Computed values

Crystal & Space group & Case & Method & Remark & Result \\
\hline
orthorhombic silicon carbodiimide nitride & Aea2, orthorhombic & zirconium incorporated on the carbon sublattice & DD-RSH-CAM & this charge state isn't settled & nearest-neighbour distance d$_{NN}$ of Zr (neighbour: N), charge +3 1.97 angstrom; magnitude of the Zr displacement from its lattice site for defect charge +3 2.03 angstrom; nearest-neighbour distance d$_{NN}$ of Zr (neighbour: N), charge +2 1.80 angstrom; magnitude of the Zr displacement from its lattice site for defect charge +2 1.86 angstrom; nearest-neighbour distance d$_{NN}$ of Zr (neighbour: N), charge +1 1.81 angstrom; magnitude of the Zr displacement from its lattice site for defect charge +1 1.55 angstrom \\
one Sc atom on suspended single-layer 1T-PtS$_2$ with a closest-spaced pair of V_S, one per face & - & - & rev-vdW-DF2 on r2SCAN+rVV10 geometries & not checked against measurements; the empty opening is metastable; a trap on the path costs more to leave; leaving the opening costs more & through-plane migration barrier across the sheet from the landing site 0.45 eV \\
pristine wurtzite ZnO(10$\bar{1}$0) & - & Si atom (in SiH3; bonded to 3 H, and to O of the surface) of reacted SiH4 (split into SiH3 (on O) and H (on Zn)), adsorption density 0.75 nm⁻² & r2SCAN+rVV10 & other products may be lower & minimum bond distance r$_{min}$(Si–H) 1.47 angstrom; d$_{max}$(Si–H) 1.55 angstrom; adsorbate–substrate bond distance d(Si–O) 1.65 angstrom; vertical position with respect to the top non-H surface atom prior to adsorption 1.6 angstrom \\
amorphous In-Zn mixed oxide with a molar In-to-Zn ratio of 1:2 & - & Zn atom (neighbours O at 1.88, 1.98 and 2.08 Å; H at 1.60 Å; nearest metal Zn at 2.58 Å; 1.6 Å from the defect) at interstitial H (charge -1; as H on metal; nearest metals Zn at 1.6 Å, Zn at 1.7 Å, Zn at 3.2 Å, Zn at 3.2 Å and Zn at 3.2 Å) & r2SCAN & not checked against measurements; a learned potential made the glass; usually not the lowest form at this charge; without the cell's charged background, about 0.2 eV higher per unit of positive charge; with the core hole its sign may differ & Zn 1s binding energy shift in the initial-state approximation, relative to the Zn mean in the pristine film 0.56 eV; ΔE$_B$(Zn 1s, initial state) with respect to the same site in the defect-free cell 0.25 eV \\
gaseous CoCl2 & - & name: cobalt dichloride & binary-encounter-Bethe (BEB) theory on G0W0 levels//ωB97X-D3(BJ) & not checked against measurements & total electron ionization cross section at 12 eV 0.0323 Å²; total electron ionization cross section at 15 eV 1.29 Å²; total electron ionization cross section at 20 eV 3.58 Å²; total electron ionization cross section at 30 eV 6.60 Å²; total electron ionization cross section at 50 eV 9.11 Å²; total electron ionization cross section at 70 eV 9.69 Å² \\
amorphous phase of In-Ga-Zn-O with 5:1:6 cation stoichiometry & - & 90 O atoms, sample 6, generated by quenching, no defect introduced & r2SCAN with semicore states & such values missed their lab check; a learned potential made the glass & absolute oxygen-17 quadrupolar coupling C_Q averaged over all oxygen atoms 2.91 MHz; average magnitude of C_Q(¹⁷O) for the 24 O atoms bonded to 3 metals 4.06 MHz; average magnitude of C_Q(¹⁷O) for the 65 O atoms bonded to 4 metals 2.49 MHz \\
orthorhombic titanium disilicide & Cmcm, orthorhombic & free-standing (010) nanofilm (thickness 2.25 nm), 16 atomic planes, Si termination top and bottom, bulk-truncated d$_{12}$(Si–Ti) = 1.99 Å, 300 K, I ∥ [001] & r2SCAN & not checked against measurements & ballistic-limit G/W 13.7 G₀/nm; ballistic conductance normalised to cross-sectional area 0.470 ×10¹⁵ S/m²; conductance per unit cross section relative to bulk in the ballistic limit 1.25; σ/σ$_{bulk}$ (same constant τ) 1.16 \\
amorphous In-Ga-Zn oxide (In:Ga:Zn = 1:1:2) & - & O atom (neighbours Ga at 1.85 Å (which has 4 O), Ga at 1.87 Å (4 O), Zn at 1.90 Å (4 O)), defect-free, quenched sample 7, 1 eV broadening, energy scale calibrated to ZnO's measured peak & LAK with a full core hole on r2SCAN geometries & such values missed their lab check; a learned potential made the glass & oxygen K-edge XAS onset (0.25 Mb cross-section threshold) 532.45 eV; absorption-weighted mean photon energy ⟨E⟩ at the O K edge from 528 to 548 eV 538.51 eV; O K-edge XAS peak position (1st of 3 peaks) 535.5 eV; O K-edge NEXAFS peak energy (2nd peak out of 3) 542.2 eV; O K-edge XANES peak position (peak 3 of 3) 545.8 eV \\